{"formula": "Ti3InS6(11-20) surface", "sg": "R-3, #148", "case": "5.8 Å film", "xc": "MACE-MPA-0 (machine-learned potential)", "surface energy [J/m2]": 0.36}
{"formula": "Au3InSbBi(010) surface", "sg": "P2_1/m, #11", "case": "8.2 Å film", "xc": "DFT (PBEsol)", "surface energy [J/m2]": 0.49}
{"formula": "MgVN2(10-10) surface", "sg": "R-3m, #166", "case": "4.2 Å film", "xc": "DFT (PBEsol)", "surface energy [J/m2]": 3.21}
{"formula": "Nb4VGe3", "sg": "I4/mcm", "case": "(100) surface, 10.0 Å film", "xc": "HSE06 hybrid DFT", "remark": "doubtful: it includes the strain energy of another functional's geometry", "surface energy [J/m2]": 2.68}
{"formula": "Sr8Ca(110) surface", "sg": "I4/mmm, #139", "case": "17.6 Å film", "xc": "DFT (PBEsol)", "surface energy [J/m2]": 0.39}
{"formula": "Y6PdCu5", "sg": "Cmmm", "case": "(010) surface, 21.8 Å film", "xc": "DFT (PBEsol)", "surface energy [J/m2]": 1.20}
{"formula": "ScTi3In3(10-10) surface", "sg": "P6_3/m, #176", "case": "14.2 Å film", "xc": "r2SCAN meta-GGA", "surface energy [J/m2]": 1.78}
{"formula": "TiPt5(100) surface", "sg": "Cmmm, #65", "case": "5.8 Å film", "xc": "HSE06 hybrid DFT", "remark": "doubtful: it includes the strain energy of another functional's geometry", "surface energy [J/m2]": 2.31}
{"formula": "IrCu(100) surface", "sg": "P4/nmm, #129", "case": "10.8 Å film", "xc": "r2SCAN+SOC", "remark": "doubtful: it includes the strain energy of another functional's geometry", "surface energy [J/m2]": 2.54}
{"formula": "ScPt3Al2(10-10) surface", "sg": "P6_3/mmc, #194", "case": "3.7 Å film", "xc": "r2SCAN+SOC", "remark": "doubtful: it includes the strain energy of another functional's geometry", "surface energy [J/m2]": 1.98}
{"formula": "BaLaPd2Ga2(11-20) surface", "sg": "P-3m1, #164", "case": "6.8 Å film", "xc": "MACE-MPA-0 (machine-learned potential)", "surface energy [J/m2]": 0.75}
{"formula": "Ag2TlAsS4(001) surface", "sg": "I222, #23", "case": "12.1 Å film", "xc": "r2SCAN meta-GGA", "surface energy [J/m2]": 0.19}